Calculations on ZrCuSnSb (space group P4/nmm) with GGA-PBE yield a total magnetic moment per atom of 0.00 Bohr magnetons per atom.

Calculations on spinel Y<sub>2</sub>CdSe<sub>4</sub> (space group Fd-3m) with r²SCAN+rVV10 yield a total magnetic moment per atom of 0.00 Bohr magnetons per atom.

With r²SCAN, we obtain for ordered Mg<sub>0.5</sub>Cd<sub>0.5</sub>S<sub>2</sub>C<sub>2</sub>N<sub>2</sub> (space group I-4) a total magnetic moment per atom of 0.00 Bohr magnetons per atom.

With r²SCAN+rVV10, we obtain for KNa<sub>2</sub>CuO<sub>2</sub> (space group C2/m) a total magnetic moment per atom of 0.00 Bohr magnetons per atom.

Calculations on dilithium sulfide (space group P4<sub>2</sub>/mnm) with r²SCAN+rVV10 yield a total magnetic moment per atom of 0.00 Bohr magnetons per atom.

With r²SCAN, we obtain for Zr5AgSn3 (space group P63/mcm) a total magnetic moment per atom of 0.00 Bohr magnetons per atom.

With r²SCAN, we obtain for Th<sub>5</sub>ScSi<sub>4</sub> (space group P4/m) a total magnetic moment per atom of 0.00 Bohr magnetons per atom.

Calculations on LiSiON (space group Pca21) with r²SCAN yield a total magnetic moment per atom of 0.00 Bohr magnetons per atom.

With r²SCAN+rVV10, we obtain for Cs<sub>2</sub>MoBr<sub>6</sub> (space group I4/mmm) a total magnetic moment per atom of 0.00 Bohr magnetons per atom.

With r²SCAN+rVV10, we obtain for CsSnIBr2 (space group P4/mbm) a total magnetic moment per atom of 0.00 Bohr magnetons per atom.

Calculations on AgBiSCl<sub>2</sub> (space group Cmcm) with HSE yield a total magnetic moment per atom of 0.00 Bohr magnetons per atom.

With r²SCAN, we obtain for ytterbium difluoride (space group P-62m) a total magnetic moment per atom of 0.00 Bohr magnetons per atom.

Calculations on CsAgO<sub>2</sub> (space group Cmcm) with r²SCAN yield a total magnetic moment per atom of 0.00 Bohr magnetons per atom.

Calculations on TiCu<sub>4</sub>In (space group F-43m) with GGA-PBE yield a total magnetic moment per atom of 0.13 Bohr magnetons per atom.

With r²SCAN, we obtain for DyGa2 (space group P6/mmm) (remark: 4f moments left out) a total magnetic moment per atom of 0.00 Bohr magnetons per atom.

Calculations on RbPN<sub>2</sub> (space group I-42d) with r²SCAN+rVV10 yield a total magnetic moment per atom of 0.00 Bohr magnetons per atom.

Calculations on rutile titanium(IV) oxide (space group P4<sub>2</sub>/mnm) with r²SCAN+rVV10 yield a total magnetic moment per atom of 0.00 Bohr magnetons per atom.

Calculations on Zr<sub>4</sub>C<sub>2</sub>S<sub>3</sub> (space group R3m) with r²SCAN yield a total magnetic moment per atom of 0.00 Bohr magnetons per atom.

With HSE, we obtain for beta-stannous sulfide (space group Cmcm) a total magnetic moment per atom of 0.00 Bohr magnetons per atom.

Calculations on boron monosulfide (space group C2/m) with r²SCAN+rVV10 yield a total magnetic moment per atom of 0.00 Bohr magnetons per atom.

Calculations on RaAu (space group P63/mmc) with r²SCAN yield a total magnetic moment per atom of 0.00 Bohr magnetons per atom.

Calculations on CeCo₆Ni₆B₆ (space group R3̄m, no. 166) with r²SCAN yield a total magnetic moment per atom of 0.14 Bohr magnetons per atom.

Calculations on NaZnNi<sub>2</sub>O<sub>4</sub> (space group C2/m) with r²SCAN (remark: the magnetic order is undecided) yield a total magnetic moment per atom of 0.12 Bohr magnetons per atom.

With r²SCAN+rVV10, we obtain for Tl<sub>2</sub>TiO<sub>3</sub> (space group P-1) a total magnetic moment per atom of 0.00 Bohr magnetons per atom.